Calculated properties

When B on N's site next to B on N's site in h-BN in P63/mmc (at the measured lattice, charge +1, spin 1/2, about Cs symmetry, nucleus: B with 4 B at 1.56 to 1.81 Å, part of the defect and with the most spin, mean of 2 alike) is calculated with r²SCAN on HSE06 geometries, the nuclear quadrupole coupling constant of ¹¹B is 4.24 MHz and the net unpaired spin inside the atomic Voronoi polyhedron is 0.235 electrons.